First-principles data

Br4 Cl2 La1 Sc1 (Pm); DFT-PBEsol; average distance from La to its 9 nearest neighbors 3.050 Å; average distance from Sc to its 9 nearest neighbors 2.968 Å